compound & space group & method & formation energy [eV per atom] \\
\hline
ZrMo2O5 & P-1 & r²SCAN & -2.50 \\
cubic Cr$_2$Mn$_2$BaF$_{12}$ & No. 224 & r²SCAN & -3.22 \\